{"compound": "CH3-precovered (8.6 nm⁻²), Al-terminated Al3Ti(110) with adsorbed AlH(CH3)2", "system": "cell cross-section 1.4 nm^2", "method": "rev-vdW-DF2", "remark": "an adsorbed state may be short-lived; the layer has a lower arrangement that the search missed; the layer is metastable", "intramolecular Al–C bond length of the adsorbed species [Å]": 1.97, "intramolecular Al–H bond length of the adsorbed species [Å]": 1.61}